Tb3CuSnSe7 (P63): calculated and measured properties

Density
- expt.: 7.0319 g/cm³ (hexagonal, calculated from lattice parameters)
- calculated, DFT (r2SCAN): 6.85 g/cm³
- calculated, r2SCAN+rVV10: 6.99 g/cm³